First-principles data

DFT (PBE) run on CdZnSn2O6 (R3), +3.6% shear strain between [0001] and [11-20] (remark: doubtful) finished: harmonic average of the effective mass of holes over crystal directions = 2.443 m_0